r2SCAN gives Pt substituting for Ag in AuAgIn4 (P4/mmm) (1 in 4) a substitutional energy of -1.63 eV.
r2SCAN gives monoclinic Y<sub>3</sub>FeAg(010) surface (P2<sub>1</sub>/m, no. 11) (3.8 Å film) an average nearest-neighbor distance ⟨d<sub>NN</sub>⟩ of 2.555 Å, a film thickness measured between the outermost atomic centers of 2.503 Å and a min. internuclear distance of 2.096 Å.
WC predicts that indium substituting for tin (InSn) in Heusler NbNi<sub>2</sub>Sn (1 in 8) (remark: doubtful: it includes the strain energy of another functional's geometry) has a substitutional energy of -0.08 eV.
optB88-vdW gives hafnium substituting for calcium (HfCa) (6-fold site) in orthorhombic Ca<sub>3</sub>Zn (Cmcm, no. 63) (1 in 18) (remark: doubtful: it includes the strain energy of another functional's geometry) a substitutional energy of 1.44 eV.